DFT results

Q: What does PBEsol give for Co substituting for Ni in LaNi2Ga (space group R-3m) (1 in 16)?
A: The energy of substitution is 0.40 eV.

Task: estimate the r2SCAN result for a hafnium dopant on an indium site in chalcopyrite CuInTe2 (1 in every 8 substituted).
Answer: energy of substitution 0.47 eV

Task: estimate the PBEsol result for Be substituting for Al in WAlO4 (space group C2/m) (1 in 6).
Answer: energy of substitution 2.82 eV

Q: What does PET-OMat-S (machine-learned potential) give for a tin dopant on an indium site in Sc2InSe (space group R-3m) (1 in every 7 substituted)?
A: The energy of substitution is -0.45 eV.

Task: estimate the SevenNet-0 (machine-learned potential) result for a cobalt dopant on an iron site (site 3 of 3) in W2Fe3Al2 (space group R3m) (1 in every 12 substituted).
Answer: energy of substitution -0.16 eV

Q: What does HSE06 give for a lead dopant on a silicon site in CdI2-type SiS2 (1 in every 9 substituted) (remark: doubtful: it includes the strain energy of another functional's geometry)?
A: The energy of substitution is 3.05 eV.

Task: estimate the rVV10 result for a sodium dopant on an antimony site (site 2 of 2) in trigonal GeSb4Te7 (1 in every 16 substituted) (remark: doubtful).
Answer: energy of substitution -0.63 eV

Task: estimate the MACE-MPA-0 (machine-learned potential) result for I substituting for Te in TiSTe (space group P2/m) (1 in 8) (remark: doubtful: it includes the strain energy of another functional's geometry).
Answer: energy of substitution -0.24 eV

Task: estimate the PBEsol result for an aluminum dopant on an indium site in Y2Sc3InN6 (space group P4mm) (1 in every 4 substituted).
Answer: energy of substitution -2.06 eV

Task: estimate the mBEEF result for a cesium dopant on a rubidium site (next to 3 Bi and 6 K) in Rb2K4SbBi (space group P-6m2) (1 in every 6 substituted) (remark: doubtful: it includes the strain energy of another functional's geometry).
Answer: energy of substitution 0.13 eV

Task: estimate the PBEsol result for a zinc dopant on a gallium site (site 2 of 2) in Ga3AlAs2Sb2 (space group C2) (1 in every 12 substituted).
Answer: energy of substitution 0.54 eV

Task: estimate the LDA result for a magnesium dopant on a copper site in CaLaCuSe2Te (space group Cmcm) (1 in every 6 substituted) (remark: doubtful: it includes the strain energy of another functional's geometry).
Answer: energy of substitution -0.21 eV

Task: estimate the HSE06 result for Bi substituting for Te (site 2 of 2) in Ag2ZnSnSTe3 (space group Cm) (1 in 12) (remark: doubtful: it includes the strain energy of another functional's geometry).
Answer: energy of substitution 1.45 eV

Task: estimate the PBEsol result for an antimony dopant on a silver site in 3R-AgInO2 (1 in every 7 substituted) (remark: doubtful).
Answer: energy of substitution 0.22 eV

Task: estimate the MS2 result for an arsenic dopant on a silicon site in SrSi2 (space group P4332) (1 in every 16 substituted) (remark: doubtful: it includes the strain energy of another functional's geometry).
Answer: energy of substitution -0.18 eV

Task: estimate the optB88-vdW result for Sb substituting for As (site 3 of 3) in ScAs3S6 (space group P21/m) (1 in 12) (remark: doubtful: it includes the strain energy of another functional's geometry).
Answer: energy of substitution -0.30 eV